First-principles data

r2SCAN gives Ba8Pd2Pt [No. 12] a Bader volume averaged over Ba sites of 46.6 Å^3, a Bader volume averaged over Pd sites of 48.6 Å^3 and a Bader volume averaged over Pt sites of 48.0 Å^3.

r2SCAN predicts that Y3Ru2Si3 [No. 63] has a Bader volume averaged over Y sites of 15.7 Å^3, a Bader volume averaged over Ru sites of 22.5 Å^3 and a Bader volume averaged over Si sites of 20.7 Å^3.

r2SCAN gives SrPdPtAl5 [Imm2] a Bader volume averaged over Sr sites of 18.9 Å^3, a Bader volume averaged over Pd sites of 34.7 Å^3, a Bader volume averaged over Pt sites of 38.9 Å^3 and a Bader volume averaged over Al sites of 11.8 Å^3.

r2SCAN gives V12Rh3Pt [No. 47] a Bader volume averaged over V sites of 10.9 Å^3, a Bader volume averaged over Rh sites of 20.5 Å^3 and a Bader volume averaged over Pt sites of 22.3 Å^3.